Calculated properties

crystal	symmetry	case	functional	remark	extrinsic diffusion activation energy (fixed vacancy concentration) [eV]
hafnium carbide	Fm-3m, #225	Fe diffusing by the vacancy mechanism, on the Hf sublattice, in a pair with one Hf vacancy	RPBE on r2SCAN geometries	the same calculation in r2SCAN missed its lab check; a lower path may be missing	2.74